DFT results

Crystal & System & Theory & Remark & Calculated mean Se p-like gap-state energy above the VB edge [eV] & Calculated selenium p gap-level bottom, from the VBM [eV] & Calculated top of the Se p level in the gap, above the valence band edge [eV] & Filling fraction of the gap level with Se p character [%] & Se p gap level, fraction on Se [%] \\
\hline
β-Ga2O3 (C2/m) with substitutional Se_O at a concentration of 3.2×10²¹ cm⁻³ (5.56% of O sites) & periodic array of neutral dopants, site next to 3 Ga (1 tetrahedral), undoped r2SCAN lattice, no SOC & r²SCAN & not checked against measurements; the valence band edge is ill-defined & 0.71 & -0.02 & 1.18 & 100 & 36 \\